First-principles data

Crystal & Space group & Case & Method & Remark & Result \\
\hline
Y6In2N & Fm-3m & - & r2SCAN meta-GGA & the magnetic order is undecided & maximum local magnetic moment 0.03 Bohr magnetons; saturation magnetisation μ_0M_s 0.03 T; absolute value of the spin polarization at E$_{F}$ 15 % \\
yttrium copper scandium telluride (YCu$_{2}$ScTe$_{4}$) & P3m1 & - & r2SCAN+rVV10 & - & ΔE$_{f}$ -0.96 eV per atom \\
barium nickel tantalate & P$\bar{3}$m1 & - & r2SCAN meta-GGA & - & magnetic moment 0.00 Bohr magnetons per atom \\
Ag$_{4}$CdGe$_{2}$S$_{7}$ & Cc & - & HSE06 with spin-orbit coupling where it matters, at 300 K & - & HSE06 hole DOS mass 2.45 mₑ \\
Zr$_{2}$IrAl$_{3}$ intermetallic & P6$_{3}$/mmc & - & r2SCAN meta-GGA & - & ΔE$_{f}$ -0.84 eV per atom \\
zinc-blende cadmium(II) sulfide(211) surface & - & - & r2SCAN meta-GGA & - & surface energy γ 0.63 J/m^2 \\
PtSeS & P3m1 & - & r2SCAN+D4 & - & magnetic moment 0.00 Bohr magnetons per atom \\
Ca$_{3}$Pd$_{3}$Hg intermetallic & Cmcm & - & r2SCAN meta-GGA & - & ΔE$_{f}$ -0.68 eV per atom \\
cubic trimagnesium dinitride & - & bismuth substitutional on magnesium (Bi$_{\mathrm{Mg}}$) & a hydrogen-like model (on r2SCAN's band mass) & a hydrogen-like estimate & donor ionisation energy E$_{C}$ − E$_{D}$ calculated with HSE06 0.03 eV \\
erbium pyrosilicate & C2/m & - & HSE06 hybrid DFT & 4f levels left out & theoretical minimum vertical gap between the valence and conduction bands 6.59 eV \\
cesium lanthanum zinc telluride (CsLaZnTe$_{3}$) & Cmcm & - & r2SCAN+rVV10 & - & ΔE$_{f}$ -1.35 eV per atom \\
ZrRh$_{2}$Cu intermetallic & P4/mmm & - & r2SCAN meta-GGA & - & mean atomic volume 14.8 Å3/atom \\
GdAsO4 & I41/a & - & r2SCAN meta-GGA & - & ΔE$_{f}$ -2.57 eV per atom \\
GaMoO3 & P21/m & (001) surface & r2SCAN+U+rVV10 & - & surface energy γ 0.62 J/m^2 \\
hafnium tantalum selenide (HfTaSe) & P4/nmm & - & rev-vdW-DF2 & - & theoretical VBM–CBM gap 0.00 eV \\
δ-AuSn(10$\bar{1}$0) surface & - & - & the study of adsorption in HSE06+D4 (starting from r2SCAN's structures) & - & ΔE_H* (HSE06+D4) 0.10 eV \\